DFT results

Q: What does DFT (PBEsol) give for a neutral P vacancy (next to 4 Al) in GaAl2P3 in P3m1 (24-atom cell) (remark: doubtful: the moment doesn't fit the electron count, so bands are partly filled on this k-mesh)?
A: The total magnetization of the cell is 0.776 Bohr magnetons and the max. atomic spin moment ms is 0.042 Bohr magnetons.

Q: What does DFT (PBEsol) give for Al substituting for Ga in Ti2GaC in R3m (14.3% Al)?
A: The density of states within about 0.4 eV of the Fermi energy is 0.420 states/eV per atom.

Q: What does r2SCAN meta-GGA give for Ge₃N₄ in No. 141?
A: The cell length a is 5.810 Å and the length of lattice vector c is 8.213 Å.

Task: estimate the r2SCAN meta-GGA result for the Pt_{Sb} (q = 0) defect (next to 2 Ni, 1 Pt and 1 Sb) in PtNiSb₄ (platinum nickel antimonide) in No. 10 (24-atom cell).
Answer: density of states within about 0.4 eV of the Fermi energy 0.361 states/eV per atom

Q: What does r²SCAN+D3(BJ)-ATM give for the V_{Zn} (q = 0) defect (site 2 of 3) in Ca-Zn-Sn compound Ca₆Zn₅Sn in No. 71 (24-atom cell, from the pure elements)?
A: The E_f is 0.70 eV.

Task: estimate the DFT (PBEsol) result for the Ga_{Si} defect in ZnSiO₃ in No. 72 (1 in 12).
Answer: calculated maximum bandgap in the neighbourhood of the Fermi energy 3.362 eV and calculated energy of the lowest unoccupied state relative to the highest occupied state 0.000 eV

Q: What does HSE06 hybrid DFT give for the (101̄0) face of SrPt₂Ge (strontium platinum germanide) in No. 194 (7.5 Å film)?
A: The workfunction is 3.47 eV.

Q: What does HSE06 hybrid DFT give for the V_{In} (q = 0) defect (next to 2 Sb and 4 Se) in In₄SbSe₃ in No. 139 (32-atom cell)?
A: The density of states within about 0.4 eV of the Fermi energy is 0.264 states/eV per atom.

Q: What does HSE06 hybrid DFT give for Rh₅GaS₈ (rhodium gallium sulfide) in No. 22?
A: The density of states within about 0.4 eV of the Fermi energy is 0.053 states/eV per atom.

Q: What does DFT (PBEsol) give for the Cd_{Ta} defect in Ta₂Si (tantalum silicide) in No. 140 (1 in 16)?
A: The substitutional energy is 2.30 eV.

Q: What does optB88-vdW give for Mg2PtPd3 in Cmmm (remark: doubtful: it includes the strain energy of another functional's geometry)?
A: The enthalpy of formation is -0.52 eV atom⁻¹.

Task: estimate the N12-SX result for the (100) surface of Zn2AlNO2 in Cmc21 (14.2 Å film).
Answer: VBM depth below vacuum 6.28 eV

Q: What does r2SCAN meta-GGA give for tetragonal SnTiO₃ in No. 99?
A: The second-order elastic constant C44 is 24.98 GPa, the ν (Hill average) is 0.283, the aggregate compressional wave velocity VP is 4.892 km/s, the vt (polycrystal) is 2.690 km/s and the Debye temperature from elastic constants is 377.6 K.

Q: What does HSE06 hybrid DFT give for the (112̄0) face of Sr-Al compound SrAl in No. 166 (4.5 Å film) (remark: doubtful: it includes the strain energy of another functional's geometry)?
A: The surface energy σ is 0.67 J/m2.

Q: What does r2SCAN meta-GGA give for the Ir_{Nb} defect in ilmenite-type LiNbO₃ in No. 148 (1 in 8) (remark: doubtful)?
A: The substitutional energy is 8.46 eV.

Q: What does r²SCAN+D4+SOC give for the (0 1 0) face of MgCdTe₂ (magnesium cadmium telluride) in No. 12 (8.4 Å film)?
A: The calculated direct band gap is 0.750 eV.

Task: estimate the HSE12s result for the (001) surface of BaNCOI in Pnma (11.8 Å film) (remark: doubtful: it includes the strain energy of another functional's geometry).
Answer: surface energy σ 0.28 J/m2

Task: estimate the TM result for the Sn_{Ga} defect in NaGaGeO₄ in No. 82 (1 in 5).
Answer: total magnetization of the cell 0.926 Bohr magnetons and max. atomic spin moment ms 0.187 Bohr magnetons

Task: estimate the DFT (PBEsol) result for ZrFeZn4 in F-43m.
Answer: density of states within about 0.4 eV of the Fermi energy 0.248 states/eV per atom

Task: estimate the r2SCAN meta-GGA result for the (112̄0) face of ScTe (scandium telluride) in No. 194 (6.1 Å film).
Answer: workfunction 3.32 eV

Q: What does r2SCAN meta-GGA give for the Ca-Rh-Al compound Ca₂RhAl in No. 160?
A: The density of states within about 0.2 eV of the Fermi energy is 0.634 states/eV per atom.

Q: What does evGW0@r²SCAN give for the Hᵢ (q = 0) defect in MnV₂ZrO₆ (manganese vanadium zirconium oxide) in No. 146 (40-atom cell) (remark: doubtful)?
A: The calculated maximum bandgap in the neighbourhood of the Fermi energy is 1.040 eV and the calculated energy of the lowest unoccupied state relative to the highest occupied state is 1.040 eV.

Q: What does MEAM (force field) give for CrCo3 in I4/mmm?
A: The softest optical mode frequency at q = 0 (negative if unstable) is 169.5 cm⁻¹.

Q: What does r2SCAN meta-GGA give for the (1 0 0) face of Rb₂CrCl₄ (rubidium chromium chloride) in No. 139 (9.9 Å film)?
A: The workfunction is 3.22 eV.

Task: estimate the SevenNet-l3i5 (machine-learned potential) result for the (010) surface of Cu2HfS3 in P21/m (9.1 Å film).
Answer: surface energy σ 0.51 J/m2

Q: What does DFT-LDA give for the Cu_{Au} defect in Pd-Au-Ag compound PdAuAg₆ in No. 187 (1 in 6)?
A: The density of states within about 0.4 eV of the Fermi energy is 0.270 states/eV per atom.

Q: What does r2SCAN meta-GGA give for the (0 0 1) face of Ca-Ru-Sn compound CaRu₄Sn₆ in No. 121 (4.9 Å film)?
A: The mean NN distance is 2.773 Å, the slab thickness d between the centres of the outermost atoms is 3.817 Å and the min. internuclear distance is 2.709 Å.

Q: What does HISS give for the (100) surface of Y5SnSe4 in I4/m (9.2 Å film)?
A: The calculated band gap is 0.00 eV.

Task: estimate the HSE06+D3(BJ) result for PdTaF₆ (palladium tantalum fluoride) in No. 12 (remark: doubtful: it includes the strain energy of another functional's geometry).
Answer: enthalpy of formation -2.52 eV atom⁻¹

Q: What does r²SCAN+D3(BJ) give for Pt substituting for Nb (site 2 of 2) in NbSe2 in P63/mmc (1 in 16) (remark: doubtful: the cells may differ in a second way, such as a distortion that only some of them made, so their differences needn't come from the stated change)?
A: The density of states within about 0.4 eV of the Fermi energy is 0.486 states/eV per atom.

Task: estimate the optB88-vdW result for C substituting for O (next to 2 V) in HfV2O7 in Pa-3 (1 in 28) (remark: doubtful: it includes the strain energy of another functional's geometry).
Answer: substitutional energy 7.66 eV

Q: What does DFT-LDA give for Hf₂Zr₂S₇Se in No. 8?
A: The calculated band gap is 0.66 eV.